InGaAl4N2P4 (Cm) | TPSS (remark: doubtful: it includes the strain energy of another functional's geometry) | energy of mixing from InAl2NP2 and GaAl2NP2 in the Imm2 structure: 0.571 meV/atom